compound	system	functional	remark	result
amorphous indium gallium zinc oxide with an atomic ratio of In:Ga:Zn = 3:1:2	O atom (neighbours Ga at 1.88 Å (which has 4 O), In at 2.08 Å (5 O), Zn at 2.16 Å (4 O), In at 2.28 Å (6 O); 2.06 Å from the defect) at an O vacancy (charge +2; the missing O was bonded to 1 In, 1 Ga and 1 Zn; nearest metals Zn at 1.8 Å, Ga at 2.0 Å, In at 2.6 Å, In at 3.3 Å and In at 3.4 Å)	LAK ΔSCF on r²SCAN geometries	not checked against measurements; a learned potential made the glass; the structure isn't a minimum in HSE06; without the cell's charged background, about 0.2 eV higher per unit of positive charge	core-level O 1s binding-energy shift (relative to its element's mean in the defect-free film) 0.56 eV
Al on the Si site at the coincidence interface between tetragonal WSi2(110) and Ta-terminated TaN(0001) in the WC structure	Γ = 1/0.71 atoms/nm², 4:9 interface supercell, twisted by 0.2°, TaN lattice strained 3.1% and 2.3%	r2SCAN	this method missed its lab check; an idealized interface, with no sites tried inside the TaN; the host has moments that may be an artifact; the conductor would break within itself first	Rice-Wang change in the work of separation per solute atom (negative if embrittling) (solute on the WSi2 fracture surface) 0.09 eV; change in the work of separation per area (solute on the WSi2 fracture surface) 0.02 J/m²